First-principles data

crystal & symmetry & case & theory & ΔV/V [%] \\
\hline
YTaO$_{4}$ & P$\bar{4}$m2, no. 115 & at 12 GPa & PBE & -6.056 \\